PBEsol predicts that the band of the O-H stretch of hydrogen-bonded OH bonded to Ge (the higher in wavenumber of 2 such; one mode per cell) at the reacting site before the step Ge-O-H* + Hf(NMe2)4 → Ge-O-Hf(NMe2)3* + HNMe2 (earlier: GeCl4 binds at O-H and loses Cl as HCl, then H2O replaces the grafted group's Cl with OH, releasing HCl (three times)) on α-cristobalite SiO2(101) with 4.9 single silanols per nm² (1.6 nm² cell) (remark: not checked against measurements; rough, from few k-points) has an infrared band strength per cell, summed over the two in-plane axes of 1600 km/mol.